Calculated properties

LDA gives the point defect W_Hf in V4ZrHf (space group F-43m) (substituted fraction x = 1/4) an electronic DOS in a window of about ±0.4 eV centered on the Fermi energy of 1.711 states/eV per atom.
N12 predicts that the point defect Pt_Ir in Zn5Ag2Ir (space group C2/m) (substituted fraction x = 1/4) has an electronic DOS in a window of about ±0.4 eV centered on the Fermi energy of 0.293 states/eV per atom.
HISS gives Zn substituting for Ag in CaAu10Ag2 (space group P-1) (1 in 4) an electronic DOS in a window of about ±0.4 eV centered on the Fermi energy of 0.227 states/eV per atom.
HSE06 predicts that PdZr3Hf3Sb2 (space group P31m) has an electronic DOS in a window of about ±0.4 eV centered on the Fermi energy of 0.470 states/eV per atom.